According to transition-state theory on r2SCAN+rVV10, the reaction N-AlMe2* + H → N-AlMe(CH2)* + H2 (hydrogen abstraction by a radical; following N-H* + AlMe3 → N-AlMe2* + CH4; the grafted Al is bonded to one N and one NH2 of the surface) on AlN(10-10) slab whose top Al atoms each carry one NH2 and whose top N atoms each carry one H (0.93 nm² cell) (remark: not checked against measurements) has a base-10 logarithm of the forward reaction rate (s⁻¹ per vacant site) for the gaseous reactant at 1 Torr and 100 °C of 5.7, a base-10 logarithm of the forward reaction rate (s⁻¹ per vacant site) for the gaseous reactant at 1 Torr and 200 °C of 5.5, a base-10 logarithm of the forward reaction rate (s⁻¹ per vacant site) for the gaseous reactant at 1 Torr and 300 °C of 5.5 and a base-10 logarithm of the forward reaction rate (s⁻¹ per vacant site) for the gaseous reactant at 1 Torr and 400 °C of 5.4.

According to transition-state theory on rev-vdW-DF2//r2SCAN+rVV10, the reaction SiH3Cl(g) → SiH2Cl* + H* (dissociative adsorption) at two bonded surface atoms (bare Si and bare Si) on otherwise H-passivated Si(110) surface (1.25 nm² cell) (remark: r2SCAN+rVV10 missed its lab check on barriers) has a log₁₀ of the rate of crossing the barrier from the gas, per free site, in s⁻¹, at p = 1 Torr and T = 400 °C of 2.0, a log₁₀ of the rate of crossing the barrier from the gas, per free site, in s⁻¹, at p = 1 Torr and T = 600 °C of 1.9, a log₁₀ of the rate of crossing the barrier from the gas, per free site, in s⁻¹, at p = 1 Torr and T = 800 °C of 1.9, a log₁₀ of the rate of crossing the barrier from the gas, per free site, in s⁻¹, at p = 1 Torr and T = 1000 °C of 1.9, a log10(k/s⁻¹) from the adsorbed state at 400 °C of 10.3 and a log10(k/s⁻¹) from the adsorbed state at 600 °C of 10.7.

According to transition-state theory on ωB97M-V//r2SCAN+rVV10, the reaction O-Hf(C5H5)(OH)2* + H2O → O-Hf(OH)3* + CpH (co-reactant's ligand exchange; following O-H* + HfCp(NMe2)3 → O-Hf(C5H5)(NMe2)2* + HNMe2 and then O-Hf(C5H5)(NMe2)2* + H2O → O-Hf(C5H5)(NMe2)(OH)* + HNMe2 and then O-Hf(C5H5)(NMe2)(OH)* + H2O → O-Hf(C5H5)(OH)2* + HNMe2; the grafted Hf is bonded to one O of the surface) on α-cristobalite SiO2(101) with single silanols (one OH per surface Si) at 4.9 per nm² (1.63 nm² cell) (remark: r2SCAN+rVV10 missed its lab check on barriers; a higher saddle may lie on the way) has a log₁₀ of the rate of crossing the barrier from the gas, per free site, in s⁻¹, at p = 1 Torr and T = 100 °C of -6.9, a log₁₀ of the rate of crossing the barrier from the gas, per free site, in s⁻¹, at p = 1 Torr and T = 200 °C of -5.0, a log₁₀ of the rate of crossing the barrier from the gas, per free site, in s⁻¹, at p = 1 Torr and T = 300 °C of -3.7, a log₁₀ of the rate of crossing the barrier from the gas, per free site, in s⁻¹, at p = 1 Torr and T = 400 °C of -2.8, a log10(k/s⁻¹) from the adsorbed state at 100 °C of -4.4 and a log10(k/s⁻¹) from the adsorbed state at 200 °C of -0.7.

At the transition-state theory on rev-vdW-DF2//r2SCAN+rVV10 level, the etch step (*Ge)2SiCl2 + HCl(g) → (*Ge)SiCl3 + *GeH (HCl breaking the Si-Ge back bond; once the site has reacted with 1 HCl) on Cl-terminated Si0.5Ge0.5(100)-(2×1) with one Cl per dimer atom (at the Si that starts bonded to Cl at 2.05, Cl at 2.07, Ge at 2.40 and Ge at 2.41 Å, whose 2.41 Å bond breaks, 1.22 nm² cell) (remark: r2SCAN+rVV10 missed its lab check on barriers; includes the strain of a crowded layer; one random arrangement of the alloy) shows a base-10 logarithm of the reaction rate in s⁻¹ per unoccupied site, starting from the gaseous reactant at 1 Torr and 25 °C of -17.3, a base-10 logarithm of the reaction rate in s⁻¹ per unoccupied site, starting from the gaseous reactant at 1 Torr and 250 °C of -8.9, a base-10 logarithm of the reaction rate in s⁻¹ per unoccupied site, starting from the gaseous reactant at 1 Torr and 600 °C of -4.2, a log10(k/s⁻¹) for barrier crossing from the adsorbed state at 25 °C of -11.4 and a log10(k/s⁻¹) for barrier crossing from the adsorbed state at 250 °C of -2.1.